Crystal	Symmetry	Case	Method	Result
YCl3	P63/m	-2.4% uniaxial strain along [0001], other dimensions held	PBEsol	strain energy Es 3.999 meV/atom; applied uniaxial stress (σ > 0 for tension) -2.178 GPa
trigonal TlIn2P3	P3m1	ε_[1-100] = +4.5%, uniaxial	PBE+D3(BJ)	strain energy Es 12.51 meV/atom; applied uniaxial stress (σ > 0 for tension) 3.461 GPa
CuPt-ordered In0.5Ga0.5Sb	-	-1.5% isotropic strain within the (0001) plane	PBE	strain energy Es 4.310 meV/atom; average in-plane normal stress (+ tensile, − compressive) -1.383 GPa
ZnP4	P41212	+1.2% uniaxial strain along [100]	MACE-MPA-0 (machine-learned potential)	strain energy Es -1.315 meV/atom; applied uniaxial stress (σ > 0 for tension) 0.430 GPa
NiAs-type BaO	P63/mmc	+1% biaxial strain in the (0001) plane, other dimensions held	PBE+D3(BJ)	strain energy Es 2.050 meV/atom; average in-plane normal stress (+ tensile, − compressive) 1.664 GPa
rhombohedral potassium lutetium sulfide	R-3m	+3% isotropic strain within the (10-10) plane	r2SCAN+rVV10	strain energy Es 13.90 meV/atom; average in-plane normal stress (+ tensile, − compressive) 2.950 GPa
wurtzite InP	P63mc	+0.8% uniaxial strain along [1-100]	PBEsol	strain energy Es 0.427 meV/atom; applied uniaxial stress (σ > 0 for tension) 0.707 GPa
rhombohedral Mg4MnO5	R-3m	uniaxial ε_[0001] = +1.6%, ε⊥ = 0	MACE-MPA-0 (machine-learned potential)	strain energy Es 2.376 meV/atom; applied uniaxial stress (σ > 0 for tension) 4.725 GPa
tetragonal B3P2As	I-4m2	ε_[100] = +0.5%, uniaxial	MACE-MPA-0+D3(BJ) (machine-learned potential)	strain energy Es 0.237 meV/atom; applied uniaxial stress (σ > 0 for tension) 1.226 GPa
monoclinic ordered Al1.75Ga0.25NP	Pm	+1.5% [010]/[001] shear strain	PET-OMat-S+D3(BJ) (machine-learned potential)	strain energy Es 0.620 meV/atom; τ 0.883 GPa
monoclinic magnesium metagermanate	Cm	+1.5% [010]/[100] shear strain	rigid-ion Morse (force field)	strain energy Es 0.544 meV/atom; τ 1.065 GPa
GaAl2N3	P3m1	+1% uniaxial strain along [0001]	PBEsol	strain energy Es 1.289 meV/atom; applied uniaxial stress (σ > 0 for tension) 3.935 GPa
W3Mo	P2/m	-1.6% biaxial strain in the (100) plane	PET-OMAD-S (machine-learned potential)	strain energy Es 11.29 meV/atom; average in-plane normal stress (+ tensile, − compressive) -7.293 GPa
In4TeSeS2	Pm	-0.75% biaxial strain in the (001) plane	PBEsol	strain energy Es 0.540 meV/atom; average in-plane normal stress (+ tensile, − compressive) -0.416 GPa
orthorhombic ordered Hf0.25Zr0.5Ti0.25O2	C222	ε_[100] = -1%, uniaxial	r2SCAN	strain energy Es 0.591 meV/atom; applied uniaxial stress (σ > 0 for tension) -1.320 GPa
rhombohedral BaAl2B2O7	R32	-1.5% isotropic strain within the (0001) plane	CHGNet 0.3.0 (machine-learned potential)	strain energy Es 1.671 meV/atom; average in-plane normal stress (+ tensile, − compressive) -1.144 GPa